* the reaction Ru(dmpd)2* → Ru(dmpd)* + dmpd* on Ru(0001) precovered with 7.5 O per nm², 1.59 nm² cell, dmpd: 2,4-dimethylpentadienyl: harmonic transition-state theory on rev-vdW-DF2 (remark: this method missed its lab check on clean surfaces' barriers; the barrier may be far too high, as the path may not begin at the reactant's lowest pose; any barrier to entering the layer is left out; DFT didn't follow the whole path; the saddle is mainly another motion than the bond's breaking; may be too fast, as any rise to the separated fragments isn't counted) log10 of the probability of reaction per impinging gas molecule at 300 °C, provided the layer does not block it -1.8
* dissociation step *Al(CH$_3$)$_3$ → *Al(CH$_3$)$_2$ + *CH$_3$ on O/Mo(110) with 6.2 O atoms per nm² already on the surface, surface cell area 1.12 nm²: harmonic transition-state theory on rev-vdW-DF2 (remark: this method missed its lab check on clean surfaces' barriers; may be too fast, as any rise to the separated fragments isn't counted) log10 of the probability of reaction per impinging gas molecule at 300 °C, provided the layer does not block it 0.0